Calculations on Tb3GeSe2 (No. 71) with r²SCAN (remark: 4f moments left out) yield a net magnetization of 0.00 μB/atom.

With r2SCAN+rVV10, we obtain for potassium metatitanate (221) (No. 63) a γ_surf of 0.70 J/m^2.

With r2SCAN+U, we obtain for RhNi15Sr16O48 (11-1) (No. 8) a γ_surf of 1.05 J/m^2.

With rev-vdW-DF2, we obtain for boron monoselenide (No. 166) a density of 4.58 g/cm3 and an energy relative to competing phases of 12 meV atom⁻¹.

Calculations on the (010) surface of ZrTi12Sn3O32 (C2) with r²SCAN yield a γ_surf of 1.27 J/m^2.

With r²SCAN, we obtain for CuNdCsTe3 (130) (No. 63) an E_vac − E_F of 4.70 eV.

With r²SCAN, we obtain for GaFeMn (10-11) (No. 194) an E_vac − E_F of 4.15 eV.

Calculations on dreyerite (bismuth vanadate) with r2SCAN+rVV10 yield a net magnetization of 0.00 μB/atom.

Calculations on the (100) surface of Ca3ZnNi4(SO4)8 (C2/m) with r2SCAN+U yield a γ_surf of 0.55 J/m^2.

In experiments on Hf2S (P63/mmc), the density is 11 g/cm³ (x-ray). Calculations on dihafnium sulfide (No. 194) with r2SCAN+rVV10 yield a density of 11.22 g/cm3, an energy relative to competing phases of -39 meV atom⁻¹, a cohesive energy per atom of 6.68 eV/atom and a density of states at the Fermi level of 0.37 per eV per atom.

With r²SCAN, we obtain for SnLaO (No. 129) a bulk modulus K of 67 GPa.

With r2SCAN+D4, we obtain for VTe2I2 (111) (No. 12) a γ_surf of 0.14 J/m^2.

Calculations on a neutral Sn-site vacancy in SnAg2Sc (No. 123) (Sn-rich) with r²SCAN yield a formation energy of 2.04 eV.

Calculations on In2Ag2Te3S (No. 5) with an optimally tuned hybrid (PBE-based, with a spin-orbit correction) yield a computed lowest direct band gap minus fundamental band gap from the optimally tuned hybrid of 0.00 eV.

With r²SCAN, we obtain for CdEu (No. 221) an elastic shear modulus of 21 GPa and a Young's modulus E of 53 GPa.

Calculations on CoPt7 (Fm-3m) with r²SCAN yield a net magnetization of 0.59 μB/atom.